{"compound": "amorphous indium-zinc oxide (2:1 In:Zn)", "system": "O atom (neighbours Zn at 1.98 Å (which has 4 O), Zn at 2.00 Å (4 O), Zn at 2.16 Å (4 O), In at 2.20 Å (5 O); 1.61 Å from the defect) at an O vacancy (charge +2; the missing O was bonded to 1 In and 3 Zn; nearest metals Zn at 1.8 Å, Zn at 2.0 Å, In at 2.7 Å, Zn at 2.7 Å and In at 3.3 Å)", "method": "r²SCAN with half a core hole", "remark": "such values missed their lab check; a learned potential made the glass", "oxygen K-edge absorption threshold shift ΔE relative to the same atom in the absence of the defect [eV]": 0.31, "shift of the intensity-weighted mean energy of the O K-edge absorption vs. the same atom with the defect absent [eV]": -0.26}